Calculated properties

monoclinic In3SbS6 (P2_1/m, No. 11)
functional: r2SCAN + spin-orbit coupling
valence spin splitting: 0.00 meV
valence spin splitting coefficient α: 0.00 eV Å
conduction spin splitting: 0.00 meV
conduction spin splitting coefficient α: 0.00 eV Å

monoclinic C9H8N3O5SV (P2_1/m, No. 11)
functional: r2SCAN+rVV10
quadrupole coupling size (S): 26.3 MHz
highest NQR line (S): 13.5 MHz

CaSn2Cl6 (P21/c)
functional: r2SCAN+rVV10
electrons per atom (filled shells, Sn 5s): 1.9
band centre from the valence band top (filled shells, Sn 5s): -4.20 eV
electrons per atom (filled shells, Sn 5p): 1.3
electrons per atom (filled shells, Cl 3p): 5.5
band centre from the valence band top (filled shells, Cl 3p): -2.29 eV

orthorhombic indium dichloride (InCl2) (Pnna, No. 52)
functional: r2SCAN + spin-orbit coupling
valence spin splitting: 0.00 meV
valence spin splitting coefficient α: 0.00 eV Å
conduction spin splitting: 0.00 meV
conduction spin splitting coefficient α: 0.00 eV Å